- tetragonal Ru4IrNiAl4 in No. 99, (110)-oriented surface, film 4.1 angstroms in thickness: hybrid DFT (HSE06) electronic density of states near the Fermi level (within about 0.2 eV) 0.573 states/eV per atom